First-principles data

monoclinic BrCl₃Li₄ in C2/m, no. 12 / GGA-PBEsol / shortest distance from Br to its first shell of neighbours 2.637 Å / longest distance from Br to its first shell of neighbours 2.648 Å